Computed values

With GGA-PBEsol, we obtain for an In atom occupying a Ti lattice site in O₄RuTi (Cmmm, No. 65) (site fraction 1/4) (remark: doubtful: the cells may be in different spin or electronic states, so their differences needn't come from the stated change) a degree of spin polarisation around EF of -4.29 %.
With GGA-PBEsol, we obtain for the (11-20) surface of NiAg (P-6m2) (4.0 Å film) a degree of spin polarisation around EF of -69.57 %.
Calculations on the (100) face of lithium iron arsenide (LiFeAs) (P4/nmm, No. 129) (7.6-Å-thick slab) with GGA-PBE yield a degree of spin polarisation around EF of -26.69 % and a largest local magnetic moment (spin contribution) of 2.123 Bohr magnetons.
Calculations on FeO₆RuSr₂ (Fm-3m, No. 225) with GGA-PBE (remark: not the ground state) yield a degree of spin polarisation around EF of 32.81 % and a largest local magnetic moment (spin contribution) of 3.447 Bohr magnetons.
Calculations on an Ag atom occupying a Pd lattice site (site 2 of 3) in NiPd (P4mm, No. 99) (8.33% Ag-doped) with GGA-PBEsol (remark: doubtful: the average over energy may be far from the value at the Fermi level itself, and can even change the other way) yield a degree of spin polarisation around EF of -54.48 %.
Calculations on the (001) face of nickel (Ni) (21.1-Å-thick slab) with GGA-PBEsol yield a degree of spin polarisation around EF of -81.73 % and a largest local magnetic moment (spin contribution) of 0.723 Bohr magnetons.
Calculations on the (010) CoFe surface (Cmmm, No. 65) (4.0-Å-thick slab) with GGA-PBE yield a degree of spin polarisation around EF of -66.66 % and a largest local magnetic moment (spin contribution) of 2.863 Bohr magnetons.
With GGA-PBEsol, we obtain for the (010) CoFe₅ surface (Cmmm, No. 65) (6.0-Å-thick slab) a degree of spin polarisation around EF of -47.56 % and a largest local magnetic moment (spin contribution) of 2.626 Bohr magnetons.